{"compound": "KIr2B2", "space_group": "I4/mmm", "method": "the RPA on formation and cohesion (on r2SCAN's orbitals)", "formation energy by the RPA [eV per atom]": -0.20}
{"compound": "ordered Ta0.5Nb0.5Re", "space_group": "Fm-3m", "method": "the RPA on formation and cohesion (on r2SCAN's orbitals)", "formation energy by the RPA [eV per atom]": -0.41, "cohesive energy by the RPA [eV per atom]": 8.10}
{"compound": "nickel monophosphide (NiP)", "space_group": "Pbca", "method": "the RPA on formation and cohesion (on r2SCAN's orbitals)", "formation energy by the RPA [eV per atom]": -0.36, "cohesive energy by the RPA [eV per atom]": 4.16}
{"compound": "hematite (ferric oxide)", "measured": "formation enthalpy -1.708 eV/atom (α, 298 K)", "method": "the RPA on formation and cohesion (on r2SCAN's orbitals)", "remark": "from ferromagnetic bcc Fe and O2 molecules", "formation energy by the RPA [eV per atom]": -1.71}